DFT results

BEEF-vdW predicts that the point defect Si<sub>Bi</sub> in Hf<sub>3</sub>Zr<sub>3</sub>ZnBi<sub>2</sub> [P31m] (1 in 12) has a DOS near E<sub>F</sub> (about ±0.4 eV) of 0.662 states/eV per atom.

GGA-PBEsol predicts that the point defect V<sub>Ti</sub><sup>0</sup> in a sheet of Ti<sub>2</sub>CF<sub>2</sub> (45-atom cell) has a DOS near E<sub>F</sub> (about ±0.4 eV) of 0.308 states/eV per atom.

GGA-PBEsol gives TaNbCAs [P-3m1] a DOS near E<sub>F</sub> (about ±0.4 eV) of 0.340 states/eV per atom.

r²SCAN gives the point defect V<sub>Pd</sub><sup>0</sup> in Mg<sub>4</sub>RhPd<sub>2</sub>Ag [R-3m] (32-atom cell) a DOS near E<sub>F</sub> (about ±0.4 eV) of 0.385 states/eV per atom.

r²SCAN+D3(BJ)-ATM gives the point defect H<sub>i</sub><sup>0</sup> in Pt<sub>3</sub>Sn<sub>2</sub> [Cmcm] (30-atom cell) a DOS near E<sub>F</sub> (about ±0.4 eV) of 0.342 states/eV per atom.

GGA-PBEsol predicts that Ta substituting for Zr (13-fold site) in ScZr2Fe [P4mm] (1 in 16) has a DOS near E<sub>F</sub> (about ±0.4 eV) of 1.045 states/eV per atom.

MS0 predicts that the point defect F<sub>S</sub> (next to 6 Hf) in HfZrCS [P-6m2] (1 in 8) has a DOS near E<sub>F</sub> (about ±0.4 eV) of 0.274 states/eV per atom.

optB88-vdW predicts that the point defect Pd<sub>Zr</sub><sup>0</sup> (5-fold site) in HfZr<sub>2</sub>Pd<sub>4</sub>As<sub>4</sub> [P1] (33-atom cell) has a DOS near E<sub>F</sub> (about ±0.4 eV) of 0.382 states/eV per atom.

N12 gives LaAu7Zn5 [C2] a DOS near E<sub>F</sub> (about ±0.4 eV) of 0.375 states/eV per atom.

r²SCAN predicts that C substituting for N (next to 4 Ti and 2 W) in Ti2W2N3 [I4/mmm] (1 in 15) has a DOS near E<sub>F</sub> (about ±0.4 eV) of 0.349 states/eV per atom.

HSE gives the point defect V<sub>Cu</sub><sup>0</sup> (site 3 of 3) in CaAg<sub>2</sub>Cu<sub>9</sub> [C2/m] (36-atom cell) a DOS near E<sub>F</sub> (about ±0.4 eV) of 0.259 states/eV per atom.

LDA gives the point defect V<sub>Ca</sub><sup>0</sup> (next to 3 Ca, 1 La and 12 Zn) in Ca<sub>3</sub>LaZn<sub>8</sub> [P3] (36-atom cell) a DOS near E<sub>F</sub> (about ±0.4 eV) of 0.513 states/eV per atom.

HSE predicts that the point defect Y<sub>Ca</sub> in Ca<sub>2</sub>AgCu<sub>3</sub>Sn<sub>4</sub> [C222] (1 in 6) (remark: doubtful) has a DOS near E<sub>F</sub> (about ±0.4 eV) of 0.310 states/eV per atom.

r²SCAN+SOC gives the point defect V<sub>Ru</sub><sup>0</sup> (site 2 of 3) in WRu<sub>5</sub>Al<sub>4</sub> [P4/mmm] (40-atom cell) a DOS near E<sub>F</sub> (about ±0.4 eV) of 0.652 states/eV per atom.

GGA-PBEsol gives the point defect Sc<sub>Ti</sub> in TiCu<sub>2</sub>Al<sub>4</sub> [R3m] (1 in 4) a DOS near E<sub>F</sub> (about ±0.4 eV) of 0.508 states/eV per atom.

GGA-PBEsol predicts that Nb substituting for Pt in fluorite-type PtSn2 [Fm-3m] (1 in 8) has a DOS near E<sub>F</sub> (about ±0.4 eV) of 0.451 states/eV per atom.

r²SCAN predicts that Au<sub>4</sub>CuInSn<sub>6</sub> [P1] has a DOS near E<sub>F</sub> (about ±0.4 eV) of 0.370 states/eV per atom.

r²SCAN+SOC gives the point defect Pd<sub>Ga</sub><sup>0</sup> (site 1 of 3) in Ba<sub>2</sub>Pt<sub>3</sub>PdGa<sub>4</sub> [C222] (30-atom cell) a DOS near E<sub>F</sub> (about ±0.4 eV) of 0.481 states/eV per atom.

r²SCAN gives V<sub>2</sub>Pd<sub>9</sub>Al [P4/mmm] a DOS near E<sub>F</sub> (about ±0.4 eV) of 0.766 states/eV per atom, a degree of spin polarisation around E<sub>F</sub> of 39.50 % and a maximum spin magnetic moment on a single atom of 1.509 Bohr magnetons.

r²SCAN gives PdAl<sub>3</sub> [Pnma] a DOS near E<sub>F</sub> (about ±0.4 eV) of 0.263 states/eV per atom.

HISS gives Ta3NbCr3 [P-6m2] a DOS near E<sub>F</sub> (about ±0.4 eV) of 0.537 states/eV per atom and an enthalpy of mixing ΔH<sub>mix</sub> from the P6/mmm end members Ta<sub>4</sub>Cr<sub>3</sub> and Nb<sub>4</sub>Cr<sub>3</sub> of -3.379 meV atom⁻¹.

HSE predicts that TiMoB<sub>4</sub> [P6/mmm] has a DOS near E<sub>F</sub> (about ±0.4 eV) of 0.288 states/eV per atom.

r²SCAN gives the point defect V<sub>Co</sub><sup>0</sup> in Ti<sub>3</sub>MoCo<sub>2</sub>Cu<sub>2</sub> [P4mm] (32-atom cell) a DOS near E<sub>F</sub> (about ±0.4 eV) of 0.655 states/eV per atom.

GGA-PBEsol gives the point defect O<sub>N</sub> (site 2 of 2) in Ti<sub>8</sub>Al<sub>4</sub>CN<sub>3</sub> [P-3m1] (11.1% O) a DOS near E<sub>F</sub> (about ±0.4 eV) of 0.439 states/eV per atom.

GGA-PBEsol gives the point defect Mn<sub>Fe</sub> in CuAl2-type FeGe<sub>2</sub> (1 in 8) a DOS near E<sub>F</sub> (about ±0.4 eV) of 0.531 states/eV per atom, a degree of spin polarisation around E<sub>F</sub> of -26.25 %, a total spin magnetic moment of the cell of 8.648 Bohr magnetons and a maximum spin magnetic moment on a single atom of 1.246 Bohr magnetons.

HSE gives Hf<sub>15</sub>Te<sub>10</sub>Br<sub>2</sub> [Cm] (close pair) a DOS near E<sub>F</sub> (about ±0.4 eV) of 0.412 states/eV per atom.

HSE gives Y<sub>2</sub>NiZn [Fm-3m] a DOS near E<sub>F</sub> (about ±0.4 eV) of 0.525 states/eV per atom, a VRH shear modulus G of 33.24 GPa, a VRH Young's modulus of 86.59 GPa, a C<sub>11</sub> of 122.7 GPa, a C<sub>12</sub> of 48.22 GPa and a C<sub>44</sub> of 30.81 GPa.

LDA gives Sc<sub>4</sub>RuZnGa<sub>2</sub> [R-3m] a DOS near E<sub>F</sub> (about ±0.4 eV) of 0.502 states/eV per atom.

GGA-PBEsol gives the point defect V<sub>Mg</sub><sup>0</sup> in MgPt<sub>5</sub>Ag<sub>2</sub> [C2/m] (32-atom cell) a DOS near E<sub>F</sub> (about ±0.4 eV) of 0.667 states/eV per atom.

r²SCAN+SOC predicts that the point defect Se<sub>Sc</sub><sup>0</sup> (next to 4 As and 2 Se) in Sc<sub>2</sub>AsSe [P4/mmm] (32-atom cell) has a DOS near E<sub>F</sub> (about ±0.4 eV) of 0.422 states/eV per atom.

r²SCAN predicts that Ba substituting for Sr (next to 16 In) in Sr2AuIn7 [Cmm2] (1 in 6) has a DOS near E<sub>F</sub> (about ±0.4 eV) of 0.302 states/eV per atom.

r²SCAN predicts that the point defect Bi<sub>Sb</sub> in Ba<sub>3</sub>SbO<sub>6</sub> [R-3] (1 in 4) has a DOS near E<sub>F</sub> (about ±0.4 eV) of 0.839 states/eV per atom.